Simulation summary

| Crystal | Space group | Case | Method | Remark | Result |
|---|---|---|---|---|---|
| BSG (Si30B8O72, B:Si = 4:15) | - | reaction B-O + HF → B-F + H-O of one molecule with one B-O bond, local environment of one typical 1.36 Å bond: 3 O around the attacked B, 1 B and 1 Si around the departing O, with a 125° bond angle at the latter | r²SCAN+rVV10 | barely checked against measurements; the glass is a bond-switching model; probably about 0.2 eV too low, to judge by coupled cluster on molecules; the attacked bond doesn't fully break | relative TS energy ΔETS (w.r.t. the gas-phase reactant and guest-free glass) 0.64 eV; Ea (from the molecule's lowest state next to the bond) 1.08 eV |
| asymmetric 56° (-1 1 -10)/(1 0 1) interface in a bicrystal of C11b WSi2 | - | - | r2SCAN | a lower structure may exist | largest interstitial void radius (void center to nearest nucleus) 2.20 Å |
| single gas-phase pair of neutral O and Ar atoms | - | lowest-lying state found, central collision (b = 0), energy in the centre-of-mass frame | scalar-relativistic CCSD(T) | not checked against measurements | turning-point distance for a collision energy of 1000 eV 0.3438 Å; turning-point distance for a collision energy of 3000 eV 0.2098 Å |
| aqueous cleavage of the In-O bond of In(OH)2(H2O)-OSn(OH)3 (a cluster model of an oxide of In, Ga, Zn or Sn, such as IGZO or ITO) by HF2⁻ | - | 3 added explicit waters, c(etchant) = 1 mol/L, via initial addition of the new group to the metal | ωB97M-V/C-PCM//B3LYP-D4 | this method missed its lab check; the change with temperature is unreliable; rough, as its top isn't a saddle; the metal has fewer neighbors than in many solids, so may react far more easily than its film; the metal may hold too few waters; ωB97M-V's barriers on metals are below measured ones; forms with a further bridge, which can be much lower, were left out | log10 k (Eyring, per bond, k in s⁻¹, 80 °C, 1 M etchant) 7.2 |
| α-Al2O3 | R-3c | interstitial Zn, charge +2, no free-carrier scattering, 1e20 defects/cm³ | HSE06 (partly with r²SCAN force constants) + T-matrix and Boltzmann transport | the same calculation in r2SCAN missed its lab check on dopants that give free carriers; the defect's scattering is probably a little low | average phonon-defect scattering rate at 2 THz due to force-constant changes only 1.1 ns⁻¹; average phonon-defect scattering rate at 3 THz due to force-constant changes only 6.0 ns⁻¹; average phonon-defect scattering rate at 4 THz due to force-constant changes only 21 ns⁻¹; average phonon-defect scattering rate at 6 THz due to force-constant changes only 160 ns⁻¹; average phonon-defect scattering rate at 8 THz due to force-constant changes only 190 ns⁻¹; average phonon-defect scattering rate at 12 THz due to force-constant changes only 200 ns⁻¹ |
| charge-compensated Y/Ga co-doped polar orthorhombic Hf0.5Zr0.5O2 (Pca2_1) with Y on 6.25% and Ga on 6.25% of cation sites and vacancies on 3.12% of O sites | - | mechanically free, single Hf14Zr14Y2Ga2O62 SQS, monodomain, long axis as 1, polarization as 3, sign of P taken from the fluorite reference | PBEsol | not checked against measurements | stiffness coefficient C44 71 GPa; stiffness coefficient C55 61 GPa; stiffness coefficient C66 94 GPa |
| amorphous In-Ga-Zn oxide (In:Ga:Zn = 2:1:1) | - | Ga atom (bonded to 5 O at 1.85 to 2.28 Å), defect-free, quenched sample 4 | HSE06 on r²SCAN geometries | such values missed their lab check; a learned potential made the glass | NQCC C_Q for Ga-71 24.5 MHz |
| N in place of O at the 180° domain wall on (100) in polar orthorhombic (Pca21) HfO2 | - | with the tetragonal pattern kept and the polar layers in register, charge -1, defect at (0.25, 0.25, 0.25) of the non-polar parent's cell, 4-fold O site, one defect per 51 Å² of wall | r²SCAN+rVV10 | - | distance from N to its nearest bonded neighbour at the lowest-energy domain-wall site 2.06 Å; QB(N), lowest-energy site at the wall -1.75 e; shortest bond length of N in the energetically favoured domain 2.07 Å; N Bader charge in the more stable domain -1.74 e |
| gas-phase dipolar dissociation e⁻ + Te(SiH3)2 → Te(SiH3)⁻ + SiH3⁺ + e⁻ | - | - | CCSD(T)//ωB97X-D3(BJ) | not checked against measurements | thermodynamic energy threshold E_thr at 0 K 8.36 eV |
| gaseous AlH3 | - | 10 Pa in 100 Pa of N2 | unimolecular rate theory on PBE0-D3(BJ) | the same calculation in ωB97M-V missed its lab check on main-group rates | log10 of the summed rate of all one-step unimolecular decomposition pathways in s⁻¹ at 100 °C -24.3; log10 of the summed rate of all one-step unimolecular decomposition pathways in s⁻¹ at 200 °C -16.9; log10 of the summed rate of all one-step unimolecular decomposition pathways in s⁻¹ at 300 °C -12.1; log10 of the summed rate of all one-step unimolecular decomposition pathways in s⁻¹ at 400 °C -8.8; temperature for a total one-step unimolecular decomposition rate of 0.01 s⁻¹ 775 °C |
| polar orthorhombic (Pca21) ZrO2 with La on 6.25% of the cation sites and compensating vacancies on 1.56% of the O sites, with the dopants filling adjacent cation planes in turn, normal to the polar phase's b axis | - | stress-free, Zr30La2O63 cell | r2SCAN | not checked against measurements | ε∞ (mean) 4.98 |
| perovskite LaAlO3 | - | (001) film at -2% biaxial strain, space group I4/mcm, pseudocubic axes a ≤ b, single domain at 0 K and fixed strain | LDA | not checked against measurements | mean static relative permittivity 23.0; static out-of-plane permittivity 26.6; static relative permittivity along the a axis 21.2; static κ along the b axis 21.2; static relative permittivity along the c axis 26.6 |
| c-In2O3 | - | Zn on the In site next to the O vacancy (Zn_In–V_O), charge +1, on the In site with 6 O at 2.13 to 2.23 Å, atom: Zn with 5 O at 2.01 to 2.17 Å, part of the defect | r²SCAN ΔSCF | such values missed their lab check, which had only other elements | Zn 2p XPS chemical shift vs. Zn on the In site (q = -1) 0.97 eV; initial-state Zn 2p binding-energy shift with respect to the Zn_In defect with charge -1 1.17 eV; final-state relaxation contribution to the Zn 2p BE shift (reference: Zn on the In sublattice at charge -1) -0.20 eV |
| polar orthorhombic HfO2 (S.G. 29, Pca21), 6.25% O site vacancies, uncompensated | - | stress-free Hf32O60 supercell, uniform polarization switching through the Pbcm phase, oxygen passing through the cation planes | r²SCAN+rVV10 | not checked against measurements | ΔEsw (switching barrier) 114.7 meV per formula unit; E_reversed − E_initial (dopants fixed in place) 0.0 meV per formula unit; c-axis spontaneous polarization, half the polarization change on switching 65.7 μC/cm² |
| extra aluminum atom in amorphous hydrogenated silicon carbide (a-SiC:H) with H content of 42% | - | charge state 0, averaged over cells | HSE06 on r²SCAN geometries | not checked against measurements; the glass is a bond-switching model | barrier for 10 Å migration out of its deepest site 2.92 eV |
| sinoite (Si2N2O) | - | O-on-N antisite next to an interstitial H atom (O_N–H_i), charge +1, spin 1/2, about C1 symmetry, nucleus: O with 2 Si at 1.61 to 1.62 Å, 2.42 Å from the atom with the most spin | DD-PBE0 on HSE06 geometries | this charge is never the stable one | ¹⁷O isotropic hyperfine coupling constant -17.1 MHz; anisotropic ¹⁷O hyperfine coupling constant b (A∥ = a + 2b) -3.77 MHz; CQ(¹⁷O) -5.39 MHz; spin-up minus spin-down electron count in the atom's Voronoi cell 0.021 electrons |
| fcc Al(111) / L12 Al3Sc(111) junction | - | stacking listed from the bottom, 4:1 coincidence supercell, up to 1.2% strain, close-packed rows aligned | r2SCAN | an idealized interface | Al–Al3Sc interlayer spacing (Al bottom, Al3Sc top) 2.36 Å; shortest Al-Al distance (between the lower Al and the upper Al3Sc) 2.84 Å; shortest interfacial Al–Sc bond length, lower Al to upper Al3Sc 2.95 Å |
| 4H-SiC | - | Si vacancy next to the Si vacancy (V_Si–V_Si), on two quasi-cubic Si lattice sites, total spin moment 3 μB in the -1 charge state and 4 μB in the -2 charge state | DD-r²SCAN | the same atoms are lower as another defect; the spin is unsure; the pair isn't bound at some charges | (2-/-) CTL above the VBM 1.83 eV; (2-/-) CTL below the CBM 1.67 eV |
| gas-phase reaction ZrEt(OMe)3 → ZrH(OMe)3 + C2H4 | - | - | PBE0-D3(BJ) | not checked against measurements | enthalpy of activation at 298 K (one step) 137.4 kJ mol⁻¹; single-step entropy of activation, ΔS‡, at 298 K and 1 bar -16 J/(mol K) |
| borophosphosilicate glass with three B and two P to 14 Si (modelled as Si28B6P4O75) | - | reaction P=O + NH3 → P(NH2)-OH of one molecule with one P=O bond, at one 1.45 Å bond picked as typical, with the attacked P bonded to O at 1.45, O at 1.56, O at 1.57 and O at 1.58 Å, and the double bond's O to 1 P | PBE0-D3(BJ) on r²SCAN+rVV10 geometries | not checked against measurements; the glass is a bond-switching model | energy of the molecular precursor state relative to the gas-phase molecule plus the empty glass -0.37 eV |
| epitaxial Al strained to the in-plane lattice of Ti(0001) | - | 3 ML coverage | r²SCAN+rVV10 | the slab's magnetism may be an artefact | work function 4.03 eV; shortest distance between the first layer and substrate Ti atoms 2.81 Å; size of the outermost atomic layer's Hirshfeld spin moment, per atom 0.00 μB |
| gas-phase reaction BF3(NH2Me) → BF3 + MeNH2 | - | - | a collision-limit estimate on ωB97M(2)//PBE0-D3(BJ) | not checked against measurements | log10 of the upper-bound first-order rate constant (s⁻¹) in the high-pressure limit at 200 °C 6.5; log10 of the upper-bound first-order rate constant (s⁻¹) in the high-pressure limit at 300 °C 8.5; log10 of the upper-bound first-order rate constant (s⁻¹) in the high-pressure limit at 400 °C 9.9 |
| hydroxylated monoclinic HfO2(001), with 7.6 bridging OH per nm² | - | reaction O-H* + O-HfCl3* → (O)2HfCl2* + HCl (later ligand exchange; following O-H* + HfCl4 → O-HfCl3* + HCl; the grafted Hf is bonded to two O and one OH of the surface; one surface proton has also moved), 1.06 nm² cell | transition-state theory on HSE06-D3(BJ)//r²SCAN+rVV10 | r2SCAN+rVV10 missed its lab check on barriers; may be largely strain; the products lie above the transition state; the saddle may be that of another motion | log10[k(100 °C)/s⁻¹] -5.7; log10[k(200 °C)/s⁻¹] -1.6; log10[k(300 °C)/s⁻¹] 1.1; log10[k(400 °C)/s⁻¹] 3.0 |
| COOH* → CO* + OH* reaction on nickel-terminated δ-Ni2Si(100) (axes b < a < c) | - | - | harmonic transition-state theory on rev-vdW-DF2 | this method missed its lab check on barriers | log10 of the forward rate constant in s⁻¹ at 200 °C 11.7; log10 of the forward rate constant in s⁻¹ at 300 °C 12.1; log10 of the forward rate constant in s⁻¹ at 400 °C 12.4; log10 of the reverse rate constant in s⁻¹ at 300 °C, per site at unit coverages 2.3 |